## MgY2Te4 [P-6m2]
MACE-MPA-0 (machine-learned potential) results
lowest zone-center optical phonon frequency (negative if imaginary): 34.98 1/cm

## Y2Pt2AsSb [R3m]
MACE-MPA-0 (machine-learned potential) results
lowest zone-center optical phonon frequency (negative if imaginary): 50.58 1/cm